Computed values

LAK on r2SCAN geometries predicts that an O atom (bonded to 2 Ga and 1 Zn; 2.89 Å from the defect) at interstitial H (charge -1; as H on metal; nearest metals Zn at 1.7 Å, Zn at 1.8 Å, In at 2.2 Å, Zn at 2.5 Å and In at 3.2 Å) in InGaZnO4 with an amorphous structure (remark: such values missed their lab check; a learned potential made the glass; usually not the lowest form at this charge) has a C_Q (e²qQ/h) of ¹⁷O of 3.45 MHz.